Calculations on ordered WS₀.₇₅Se₁.₂₅ (space group P3m1) (-2.4% biaxial strain parallel to (0001)) with GFN1-xTB (tight binding) (remark: doubtful: it relaxed to a cell whose proportions differ from the given one's by over 8%) yield an energy relative to the unstrained structure of 14.67 meV atom⁻¹ and an average in-plane stress (tensile positive) of -5.665 GPa.

Calculations on Mo₂Se₂Te₄W (space group P-6m2) (-4.5% biaxial strain parallel to (0001)) with r2SCAN+rVV10 yield an energy relative to the unstrained structure of 60.60 meV atom⁻¹ and an average in-plane stress (tensile positive) of -9.466 GPa.